When hexagonal LiLa4Y (#194) is calculated with r2SCAN meta-GGA, the formation energy is 0.04 eV per atom.
We ran HSE06, on the structure from r2SCAN on rhombohedral BiAlO3 and found that its electronic permittivity in HSE06 is 5.21.
When monoclinic VO2F (#7) is calculated with HSE06 hybrid DFT, the calculated band gap is 3.19 eV.
We ran r2SCAN meta-GGA on Mg2TaN3 (C2/c) and found that its net magnetic moment is 0.00 μB per atom.